Calculated properties

* thallium manganese telluride Tl2Mn3Te6 in C2/m: r²SCAN+rVV10 resistivity–mean free path product along the worst axis 35.4 ×10⁻¹⁶ Ω m², current spin polarization 79 %
* α-VTeO4: r²SCAN+U+rVV10 V–O nearest-neighbor distance 1.63 Å, Te–O nearest-neighbor distance 1.86 Å
* Ba-Mg-Pd-Zn compound BaMgPd2Zn2 in P-3m1: r2SCAN bare conduction-electron plasma energy Ep 4.95 eV, minimum unscreened ħω_p over polarizations 3.34 eV, lowest volume plasmon energy Ep 6.48 eV, plasmonic quality factor −ε1/ε2 at 633 nm 0.85, solar-weighted absorptance of an optically thick sample 32 %, visible light transmittance of a 10 nm film 39 %
* Pt8Al in I4/mmm: r2SCAN real permittivity ε′ at 633 nm -15, imaginary relative permittivity (2nk) at 633 nm 22
* Na2MnSiO4 in Pc: r²SCAN+U mean Bader effective charge QB of Na 0.87 e, mean Bader effective charge QB of Mn 1.47 e, mean Bader effective charge QB of Si 3.30 e, mean Bader effective charge QB of O -1.63 e
* scandium palladium germanide Sc2Pd5Ge in Pbam: r2SCAN average QTAIM atomic volume of Sc 9.9 Å³, average QTAIM atomic volume of Pd 18.3 Å³, average QTAIM atomic volume of Ge 15.6 Å³
* strontium aluminum oxide Sr3AlO in Pm-3m: r²SCAN+rVV10 (remark: metallic, and in good metals electrons carry most of the heat) K/G 1.46, vl 4.79 km/s, transverse elastic wave velocity vt 2.87 km/s, average speed of sound 3.17 km/s, Debye temp. 314 K, minimal lattice thermal conductivity (k_min) 0.65 W/(m·K)
* La3ZrO in Pm-3m: r²SCAN+rVV10 K0 66 GPa